Computed values

N,N-dimethylsilylamine (T = 200 °C) was studied in B3LYP-D3(BJ), where its ETS(oxide) equals 0.21 eV and its reaction energy ΔE on oxide equals -0.63 eV. Within r2SCAN+rVV10, SrTiTeO6 (P312, no. 149) is found to have a mh* along the heaviest direction of 9.65 m_0, a splitting between the top two valence bands at the VBM of 0.35 eV, a smallest splitting between the lowest and next conduction bands near the conduction band minimum of 1.11 eV and a minimum splitting between the top two valence bands near the VBM of 0.18 eV. Within r2SCAN+rVV10, Ba2Cu2ThTe5 (Cm, no. 8) is found to have a cell volume per atom of 30.5 Å³/atom. beryllium-doped GaAs with a dopant concentration of 10^20.7 cm⁻³, annealed at 550 °C after growth at 720 °C, an anion share of 0.75 and a hydrogen partial pressure of 10^−1 bar was studied in VASP (PBEsol), where its log10 of the hole concentration in cm⁻³ equals 20.70 and its acceptor level above the valence band maximum equals 0.0202 eV. Within DFT-PBE, HfPd2Au (I4/mmm, no. 139) is found to have a cell volume per atom of 16.9 Å³/atom. Measurements on LiGaO2 (Pna21) find a band gap of 5.2 eV. Within DD-r2SCANH with spin-orbit coupling, α-LiGaO2 (R-3m, no. 166) is found to have a calculated bandgap of 7.52 eV. BaSiN2 (Cmce, no. 64) was studied in DFT-r2SCAN, where its magnetic moment per atom equals 0.00 Bohr magnetons per atom. Within r2SCAN+rVV10, Pb2OS (C2/m, no. 12) is found to have a mass density of 7.99 g cm⁻³, an E_hull (compound itself excluded from the hull) of 42 meV atom⁻¹ and an E_coh of 3.96 eV per atom. Within r2SCAN+rVV10, CuAcO2 (Pnma) is found to have a magnetic moment per atom of 0.00 Bohr magnetons per atom. Zr5Ga4 (P6_3/mcm, no. 193) was studied in DFT-r2SCAN, where its cell volume per atom equals 19.4 Å³/atom. Within DFT-r2SCAN, LiTmS2 (P4/mmm) (remark: 4f moments left out) is found to have a magnetic moment per atom of 0.00 Bohr magnetons per atom. Within HSE (33% exact exchange) defect energies in mass action, SnS grown at 700 °C (anion share 1) with Na at a doping level of 10^20.2 cm⁻³ (remark: in holes, at the solubility limit) is found to have a log₁₀(doping limit/cm⁻³) of 20.23.